r²SCAN with hybrid band edges gives Ba0.6Al0.4O1.2 in contact with GaN (remark: a learned potential made the glass; this method failed a lab check: barrier for electrons) a conduction-edge offset (Ba0.6Al0.4O1.2 relative to GaN) of 1.798 eV.